Q: What does r2SCAN + Kubo-Greenwood on PBEsol geometries give for random substitution of aluminum by germanium in ruthenium aluminide (No. 221) (25.0 per 100 lattice sites, or 50% of the Al sites, atoms at rest, averaged over directions)?
A: The residual resistivity is 7.3 μΩ cm and the residual resistivity per defect concentration is 0.29 μΩ cm per % of sites.

Task: estimate the PBEsol + Kubo-Greenwood result for randomly placed Ar atoms on Rh sites in Rh (Fm-3m) (5.8 per 100 lattice sites, atoms at rest, averaged over directions).
Answer: residual resistivity 22.8 μΩ cm and residual resistivity per defect concentration 4.0 μΩ cm per % of sites